Simulation summary

## AlCu2Sr in R3m
r2SCAN results
atomic volume: 21.6 A^3/atom

## Ba2GaPt6Sn in C2/m
r2SCAN results
4p orbital population per Ga atom (occupied states): 2.4
centroid of the occupied Ga 4p PDOS (E_F = 0): -3.31 eV
5s orbital population per Sn atom (occupied states): 1.4
centroid of the occupied Sn 5s PDOS (E_F = 0): -8.22 eV
5p orbital population per Sn atom (occupied states): 2.9
centroid of the occupied Sn 5p PDOS (E_F = 0): -3.55 eV

## CaS2O3·6H2O in P-1
r²SCAN+rVV10 results
bandgap pressure coefficient α_P: 116 meV/GPa
computed dE_g/d ln V: -3.91 eV
B: 33.7 GPa

## Al2InIr2NiTi3 in Amm2
r2SCAN results
elastic stiffness constant C44: 82.8 GPa
elastic stiffness constant C55: 95.7 GPa
elastic stiffness constant C66: 106 GPa